DFT results

r²SCAN+rVV10 run on ZrO2:Lu (Pca2₁, 6.25% cation-site substitution, 1.56% of O sites vacant for charge balance), (111) epitaxial film, biaxial strain of +2%, alloy modelled by one Zr30Lu2O63 SQS, spatially uniform switching via a tetragonal structure (remark: the tetragonal structure is distorted) finished: anion switching displacement relative to the cations (mean) = 0.482 Å, effective anion charge averaged over the switching path = -1.96 e
r²SCAN+rVV10 run on polar orthorhombic (Pca21) ZrO2 with Ba on 3.12% of the cation sites and W on 3.12% of the cation sites, σ = 0, one Zr30BaWO64 SQS supercell, coherent polarization reversal with polar/spacer layer exchange finished: anion switching displacement relative to the cations (mean) = 0.572 Å, effective anion charge averaged over the switching path = -1.96 e
r²SCAN+rVV10 run on Mg and Hf co-doped wurtzite AlN (8.33% and 8.33% of cation sites, respectively), film orientation (0001), biaxial strain 0%, one Al40Mg4Hf4N48 SQS, switching path: uniform, via layered hexagonal finished: anion switching displacement relative to the cations (mean) = 1.132 Å, effective anion charge averaged over the switching path = -2.98 e
r²SCAN+rVV10 run on ZrO2 in the polar orthorhombic Pca2_1 phase, (101) film, -2% biaxial strain, homogeneous switching via Pbcm with O crossing the cation planes finished: anion switching displacement relative to the cations (mean) = 0.659 Å, effective anion charge averaged over the switching path = -2.01 e